Crystal  Space group  Theory  Heat of formation [eV atom⁻¹]
Ba2TiSiP4  C2  r2SCAN meta-GGA  -1.0
Co₂MnO₃  No. 44  r2SCAN+U  -1.5
FePd₂  No. 139  r2SCAN meta-GGA  -0.2
PtVSbS₆  No. 2  r2SCAN+rVV10  -0.6